Simulation summary

Crystal	Symmetry	Method	Cell volume per atom [Å3/atom]
Hf-Ir-Co-In compound HfIrCoIn	F-43m	SevenNet-l3i5 (machine-learned potential)	16.4
AsSc4Se4	I4/m	r²SCAN+SOC	22.5
Al2AsIn4N5	Cm	MACE-MPA-0 (machine-learned potential)	15.7
Ru2IrNiAl4	Pmm2	r²SCAN	13.0
YScNb2O8	P2	PBEsol	11.6
SrZrAs2O8	C2/m	r²SCAN	15.0
Au-Cu compound Au6Cu5	Immm	EAM (force field)	14.9
Pt2Se6Te2TiZr	Cm	r²SCAN+D3(BJ)	23.8
zirconium boride Zr3B4	Immm	r²SCAN+rVV10	12.1
Nb-Rh compound Nb3Rh7	C2/m	r²SCAN+D3(BJ)-ATM	14.7
As2Si2TaV	P4mm	GAM	14.4
Ce2S3O	Pn-3m	HSE06	20.6
Ba-Pd-Mn-Ga compound BaPdMnGa	Cm	r²SCAN	25.0
barium calcium sulfide Ba2CaS3	Immm	r²SCAN	29.8
ScAg8Zn2	C2/m	PET-OMAD-S (machine-learned potential)	16.4
lanthanum gallium selenide LaGaSe2	Pmc21	PBEsol	23.9